First-principles data

bare Co(0001) surface, reaction [C4H9S]* + HfCl4 → Cl* + [C4H9S]HfCl3 at a full inhibitor layer of butanethiol (bound by BuSH → C4H9S* + ½ H2; 6.1 per nm²), 1.47 nm² periodic slab, gas held at 10 Pa | transition-state theory on rev-vdW-DF2//r2SCAN+rVV10 (remark: not checked against measurements; a higher saddle may lie on the way; an inhibitor lifts off the surface, over an unknown barrier; an unconfirmed saddle; the separated products may be too high; with estimated vibrations) | base-10 logarithm of the per-site net rate in s⁻¹ at 150 °C, assuming no competing reactions: -22.7 | base-10 logarithm of the per-site net rate in s⁻¹ at 250 °C, assuming no competing reactions: -18.4 | base-10 logarithm of the per-site net rate in s⁻¹ at 350 °C, assuming no competing reactions: -15.6
gaseous HfCp(OMe)2, name: (cyclopentadienyl)dimethoxohafnium | PBE0-D3(BJ)//ωB97X-D3(BJ) (remark: not checked against measurements; more diffuse functions might bind the anion more; the ion is at best metastable) | EA_adiab: 0.00 eV | vertical photodetachment energy of the anion: 0.04 eV
outward diffusion of F at the Al-terminated γ-TiAl(110) surface, indices of the four-atom cell, 1.5 F atoms/nm², from its most stable site up to 2.15 Å deep to that on the surface | BEEF-vdW on rescaled rev-vdW-DF2 geometries (remark: not checked against measurements) | overall barrier height excluding zero-point energy: 0.44 eV
O_i defect in an MIM stack, Ru(0001)/a-Al2O3/Ru(0001), d = 1.4 Å from the electrode's outermost plane, interface 1, 10.5×10¹³ cm^-2 | LAK (remark: one site in one model; includes a wider rearrangement of the stack; not checked against measurements) | formation energy with the electron reservoir at the electrode Fermi level and O2 molecules as the atomic reservoir: -2.99 eV
rutile TiO2 with 1 W for Ti and 2 N for O in 8 formula units, lowest arrangement found, stress-free, space group Cm, the ideal rutile cell's axes a ≤ b, single domain at 0 K and fixed strain | r2SCAN+rVV10 with PBEsol's Born charges and ε∞ (remark: this method missed its lab check; the cell is polar, so this may be a frozen ferroelectric's response; undoped rutile TiO2 comes out much too soft) | dielectric constant along c between fields of ±1 MV/cm: 186 | P(1 MV/cm) − P(0) along c in the stiffer sense: 15.58 μC cm⁻² | dielectric energy density at 1 MV/cm along the stiffer of the ±c directions: 7.67 J/cm³ | change in c-axis polarization on applying 1 MV/cm along c with the softer polarity: 17.15 μC cm⁻² | c-axis energy storage density (ESD) at 1 MV/cm for the softer polarity: 8.40 J/cm³
amorphous TiSi2, melt-quenched | r2SCAN on PBEsol geometries (remark: a learned potential made the glass) | rough Ti-derived fraction of the atom-projected DOS at the Fermi level: 82 % | rough Si-derived fraction of the atom-projected DOS at the Fermi level: 18 %
HF2⁻-induced Si–C bond scission in Si(CH3)2(OH)–CH3 (low-k OSG cluster model) in aqueous solution, 3 further explicit waters, etchant at 1 mol/L, an alternative to the lowest path found, dissociative path | LC-ωPBE-D3(BJ)/SMD//B3LYP-D4 (remark: this method missed its lab check; rough, as a constrained structure stands in for a saddle) | Gibbs energy of activation at 25 °C taken as the largest increase from the reactants or any preceding minimum: 180.1 kJ/mol
Mo [Im-3m], (3 2 -1) surface, unreconstructed, vicinal to (110) | r2SCAN+rVV10 on rescaled PBEsol geometries (remark: not checked against measurements) | surface energy σ: 3.59 J/m^2
Ru [P63/mmc, hexagonal], vacancy | r²SCAN | defect relaxation volume (96-site supercell): -4.1 Å3 | vibrational entropy of formation: 2.9 k_B
reaction Mo((CH3)3CNH)N* → MoN* + (CH3)3CNH* on Mo/N-terminated β-Mo2N(001) | rev-vdW-DF2 (remark: this method missed its lab check; no saddle, as the path falls straight to the products) | Ea along the proposed path (from the adsorbed reactant): 0.89 eV
2H-MoSe2 [P63/mmc], La on Mo's site | G₀W₀@r2SCAN + r2SCAN+rVV10 relaxation energies (remark: less sure for a partly filled d or f shell; a charge may not be stable; not converged with the cell's size; not checked against measurements) | ε(-3/-2) − Ev: 1.19 eV
gas-phase reaction InF2Cl → InFCl + F | a collision-limit estimate on r2SCAN-D4//PBE0-D3(BJ) (remark: not checked against measurements) | log10 of an upper bound on the high-pressure rate constant in s⁻¹ at 200 °C: -29.7 | log10 of an upper bound on the high-pressure rate constant in s⁻¹ at 300 °C: -21.5 | log10 of an upper bound on the high-pressure rate constant in s⁻¹ at 400 °C: -15.8
F(ads) as an atomic adsorbate on Si-terminated NiSi2(111) | rev-vdW-DF2 (remark: this method missed its lab check) | E_ads (negative if bound): -5.41 eV | energy of formation from HF(g) and H2(g): -1.52 eV
cubic diamond (C), arsenic-vacancy complex, charge 0, spin 1/2, about C2h symmetry, nucleus: C with 4 C at 1.53 to 1.55 Å, 2.44 Å from the atom with the most spin, mean of 4 alike | r2SCAN on HSE06 geometries | site spin magnetisation (Voronoi-cell integration): 0.014 electrons
amorphous indium gallium oxide with an atomic In:Ga ratio of 2:1, O vacancy (charge +1; the missing O was bonded to 2 In and 1 Ga; nearest metals Ga at 1.8 Å, In at 2.2 Å, In at 2.6 Å, In at 3.2 Å and In at 3.4 Å) | r²SCAN (remark: not checked against measurements; a learned potential made the glass; it may ionize in a larger cell; this form is never the stable one in HSE06) | RMS field spread σB of the whole In, Ga and H EPR hyperfine pattern about its center of gravity: 101.5 mT | standard deviation σ of the entire In, Ga and H hyperfine pattern in ESR after removing the nucleus with the largest contribution: 60.3 mT | participation ratio P of the spin distribution (~180-atom cell, whole cell = 1): 0.056
non-crystalline In–Ga–Zn oxide with [In]:[Ga]:[Zn] = 2:1:2, O atom (bonded to 1 In, 1 Ga and 2 Zn at 1.94 to 2.22 Å), melt-quench model no. 1, without defects | LAK on r2SCAN geometries (remark: such values missed their lab check; a learned potential made the glass) | ¹⁷O quadrupolar coupling constant C_Q: -2.03 MHz